HSEsol predicts that L12 TiPd3 (Pm-3m) (-3% biaxial strain in the (111) plane, other dimensions held) has a N(E) within ~0.2 eV of EF of 0.231 states/eV per atom and a mean Fermi velocity ⟨vF⟩ of 4.086 10⁵ m/s. r2SCAN+D3(BJ) predicts that Hf2S3Se (Fmm2, #42) (at 12 GPa) has a N(E) within ~0.2 eV of EF of 0.397 states/eV per atom. HSE06+D3(BJ) predicts that VTaCTe2 (P3m1, #156) has a N(E) within ~0.2 eV of EF of 0.218 states/eV per atom, a Hill-averaged shear modulus GH of 79.03 GPa, a polycrystalline Young's modulus (Hill) of 185.3 GPa, an elastic tensor component C11 of 264.7 GPa, an elastic tensor component C12 of 64.86 GPa and an elastic tensor component C13 of 29.30 GPa. LDA gives Ti2VMoC4 (C2/m, #12) a N(E) within ~0.2 eV of EF of 0.407 states/eV per atom.